First-principles data

Crystal & System & Method & Electronic energy of the triplet relative to the singlet [eV] \\
\hline
gaseous MoCl(NCMe)2⁻ & singlet, anion of: bis(acetonitrile)chloromolybdenum & PBE0-D3(BJ)//ωB97X-D3(BJ) & 0.30 \\